Computed values

Task: estimate the DFT-LDA result for the (100) surface plane of YCo$_2$Ge$_2$ [P4/nmm] (4.0 Å film).
Answer: work function Φ 4.39 eV

Q: What does r2SCAN meta-GGA give for the (100) surface plane of Ag$_4$Cu [Cmcm] (7.9 Å film)?
A: The surface formation energy is 1.05 J/m^2.

Q: What does HSE06 hybrid DFT give for the (110) surface plane of TiTaWAl [P4mm] (6.9 Å film)?
A: The computed band gap E$_g$ is 0.00 eV.

Q: What does PET-OMAD-S (machine-learned potential) give for ordered MgIn$_{0.8}$Al$_{0.2}$ [P4/mmm]?
A: The E$_{form}$ is -0.09 eV per atom.

Q: What does GGA-PBEsol give for La$_2$Ti$_{13}$Se$_{12}$ [P1] (middle pair)?
A: The density of states within about 0.4 eV of the Fermi energy is 0.767 states/eV per atom and the pair binding energy (negative = bound) is -1.357 eV.

Task: estimate the optB86b-vdW result for the (001) surface plane of YZr$_2$N$_3$ [I4/mmm] (7.0 Å film) (remark: doubtful).
Answer: work function Φ 2.74 eV

Q: What does r2SCAN meta-GGA give for the neutral point defect Va$_\text{C}$ (site 2 of 3) in Ti$_4$VAl$_2$C$_3$ [R3m] (40-atom cell)?
A: The density of states within about 0.4 eV of the Fermi energy is 0.436 states/eV per atom.

Task: estimate the vdW-DF3-opt1 result for Pb substituting for Ge (site 1 of 2) in Ge3Te4 [R-3m] (1 in 12).
Answer: density of states within about 0.4 eV of the Fermi energy 0.568 states/eV per atom